Calculations on CaGaIn in P63/mmc, no. 194 with DFT (PBEsol) yield a calculated band gap of 0.00 eV. Calculations on BiCuO2 in R-3m, no. 166 with hybrid DFT (HSE06) yield a minimum optical phonon frequency ω_min at the Γ point (imaginary modes negative) of -48.97 cm-1. Calculations on MnPbSb2O8 in Cmmm, no. 65 (on the lattice of MnSnSb2O8) with optB88-vdW yield a net magnetic moment μ of 0.38 μ_B/atom. With PBEsol+D3(BJ), we obtain for Ga2B2As3Sb in P3m1, no. 156 (-1% biaxial strain in the (10-10) plane) a near-Fermi-level density of states (DOS, window half-width ≈ 0.2 eV) of 0.171 states/eV per atom. With r2SCAN+rVV10, we obtain for SnPbCd2Br4I4 in P-1, no. 2 (+1.5% biaxial strain in the (100) plane) a hole effective mass (harmonic mean over directions) of 1.197 mₑ, an E_strain of 1.502 meV atom⁻¹ and a mean in-plane normal stress in the tension-positive convention of 0.444 GPa. With hybrid DFT (HSE06), we obtain for Sc2Ag in I4/mmm, no. 139 (remark: doubtful: it includes the strain energy of another functional's geometry) an E_form of -0.15 eV/atom. Calculations on ordered SrZr0.5Hf0.5O3 in P21/c, no. 14 with SevenNet-0 (machine-learned potential) (remark: without LO-TO splitting) yield a top zone-centre optical mode of 765 cm-1. Calculations on FeMnO3 in P21/m (at 12 GPa) with DFT (PBEsol) yield a near-Fermi-level density of states (DOS, window half-width ≈ 0.2 eV) of 0.434 states/eV per atom and a maximum spin magnetic moment on a single atom of 3.611 Bohr magnetons. With DFT (PBEsol), we obtain for CaTl2Bi2 in I4/mmm, no. 139 an E_form of -0.24 eV/atom. With DFT (PBEsol), we obtain for HfZrZnCuSn4 in Pmm2, no. 25 a near-Fermi-level density of states (DOS, window half-width ≈ 0.2 eV) of 0.220 states/eV per atom. With DFT (r2SCAN), we obtain for V4Mo3 in I4/mmm, no. 139 a mass density of 8.195 g cm⁻³, a mean nearest-neighbour distance of 2.636 Å, a unit cell dimension a of 3.057 Å, a c lattice constant of 21.32 Å and a mean distance between the Mo site and its first-shell neighbors of 2.790 Å. With DD-r2SCANH, we obtain for S7O6F30 in R-3, no. 148 a calculated band gap of 8.66 eV. Calculations on Ti5Co4Al in P4/mmm, no. 123 with r2SCAN+rVV10 yield a calculated band gap of 0.00 eV. With DFT (PBEsol), we obtain for LaPtPd2Ga2 in Cmmm (-3.6% biaxial strain in the (010) plane, other dimensions held) a calculated band gap of 0.00 eV. Calculations on Ti3Pd13 in P-6m2, no. 187 with DFT (r2SCAN) yield a near-Fermi-level density of states (DOS, window half-width ≈ 0.4 eV) of 0.693 states/eV per atom. Calculations on Ga3Al2P4Sb in R3m with TASK yield a calculated direct band gap of 0.750 eV. With hybrid DFT (HSE06), we obtain for ordered AgTlS1.5Te0.25Se0.25 in P1, no. 1 a calculated band gap of 0.27 eV. With WC, we obtain for Nb4Mo3Ru in Pmmm, no. 47 a calculated band gap of 0.00 eV. With DFT (PBEsol), we obtain for CrCoFe6Pt2Ni6 in Cm, no. 8 (remark: doubtful) a near-Fermi-level density of states (DOS, window half-width ≈ 0.4 eV) of 1.087 states/eV per atom, a degree of spin polarisation around EF of -42.53 % and a maximum spin magnetic moment on a single atom of 2.656 Bohr magnetons. Calculations on CoCu in Pm-3m, no. 221 with hybrid DFT (HSE06) yield a near-Fermi-level density of states (DOS, window half-width ≈ 0.2 eV) of 0.409 states/eV per atom, a degree of spin polarisation around EF of -46.65 % and a maximum spin magnetic moment on a single atom of 2.196 Bohr magnetons. Calculations on ordered WS0.5Se0.5Te in P3m1, no. 156 with BEEF-vdW yield an E_form of -0.29 eV/atom. Calculations on Ti3Au2In in P4/mmm, no. 123 (at 8 GPa) with DFT (PBEsol) yield a unit cell dimension a of 2.875 Å, a c lattice constant of 11.75 Å, a mass density of 11.16 g cm⁻³, a mean nearest-neighbour distance of 2.790 Å, a shortest In–neighbor distance in the first coordination shell of 2.875 Å and a maximum first-shell bond length around indium of 2.912 Å. With hybrid DFT (HSE06), we obtain for AlB2N2Sb in Imm2, no. 44 (remark: doubtful: it relaxed to a cell whose proportions differ from the given one's by over 8%) a calculated band gap of 0.00 eV. With SCAN+rVV10, we obtain for paratellurite (TeO2) (+2% biaxial strain in the (001) plane) a hole effective mass (harmonic mean over directions) of 3.532 mₑ, a median photon energy of the optical transitions of 6.180 eV, an E_strain of 3.074 meV atom⁻¹ and a mean in-plane normal stress in the tension-positive convention of 1.974 GPa.